First-principles data

Formula & Case & Theory & Result \\
\hline
the fourth intermediate in the aqueous cleavage of the Hf-N bond of Hf(NH2)3-NHHf(NH2)3 (a cluster model of a nitrogen-rich nitride of Hf) by HF2⁻ & 3 further explicit waters, etchant at 1 mol/L, a path on which the metal first binds the new group; at this point: with the bond whole and a new group other than water on the metal & B3LYP-D4/C-PCM & Hf(central)–N(leaving) bond length 2.309 angstrom \\
first transition state in the aqueous cleavage of the Hf-N bond of Hf(OH)3-NHHf(OH)3 (a cluster model of the oxidised surface of a nitride of Hf) by H2O2 (keeping its O-O bond) & 3 further explicit waters, etchant at 1 mol/L, a path on which the metal first binds the new group; at this point: Hf-O forms & B3LYP-D4/C-PCM & Hf(central)–N(leaving) bond length 2.200 angstrom; absolute value of the imaginary frequency 80 cm⁻¹; Hf-O distance (forming bond) 3.119 angstrom; angle of the bond being formed to the leaving-group bond 71 deg \\
the gas-phase ligand exchange Hf(N(CH3)2)4 + Si2H6 → HfH(N(CH3)2)3 + CH3N(CH3)SiH2SiH3 & - & ωB97X-D3(BJ) & distance between the Hf and N atoms of the reacting bond in the first reactant 2.05 angstrom; Mayer bond index for the Hf-N bond that reacts in the first reactant 1.04; atomic charge of Hf in the first reactant from Hirshfeld population analysis 0.70 e; length of the reacting Si–H bond in the second reactant 1.49 angstrom; Mayer bond order (MBO) of the reactive Si–H bond in the second reactant 0.95; Hirshfeld atomic charge of Si at the reaction center in reactant 2 0.2 e \\
first intermediate in the aqueous cleavage of the Hf-N bond of HfF3-NHHf(OH)3 (a cluster model of the oxidised surface of a nitride of Hf) by H2O2 (keeping its O-O bond) & 3 further explicit waters, etchant at 1 mol/L, a path on which the metal first binds the new group; at this point: with the bond whole and a new group other than water on the metal & B3LYP-D4/C-PCM & Hf(central)–N(leaving) bond length 2.289 angstrom \\